## K3ScP2O8 (space group P-3)
r2SCAN results
energy spacing of the two uppermost valence bands: 0.00 eV

## PbSr4Se5 (space group I4/m)
r2SCAN+rVV10 results
energy spacing of the two uppermost valence bands: 0.67 eV

## MgBiO3 (space group R-3)
r2SCAN results
energy spacing of the two uppermost valence bands: 1.18 eV

## Ag2CaBaAs2 (space group P-3m1)
r2SCAN+rVV10 results
energy spacing of the two uppermost valence bands: 0.00 eV

## CsNbS6 (space group Cc)
r2SCAN+rVV10 results
energy spacing of the two uppermost valence bands: 0.00 eV

## C28H22N4O2 (space group P-1)
r2SCAN+rVV10 results
energy spacing of the two uppermost valence bands: 0.52 eV

## AgN3O4 (space group Pbca)
r2SCAN results
energy spacing of the two uppermost valence bands: 0.00 eV

## Ca4Te3I2 (space group C2/m)
r2SCAN+rVV10 results
energy spacing of the two uppermost valence bands: 0.00 eV

## orthorhombic indium molybdate
r2SCAN results
energy spacing of the two uppermost valence bands: 0.00 eV

## C18H16N2O6 (space group P-1)
r2SCAN+rVV10 results
energy spacing of the two uppermost valence bands: 0.21 eV

## In2TeSe2 (space group I41md)
r2SCAN+rVV10 results
energy spacing of the two uppermost valence bands: 0.00 eV

## C6H6IN (space group P32)
r2SCAN+rVV10 results
energy spacing of the two uppermost valence bands: 0.01 eV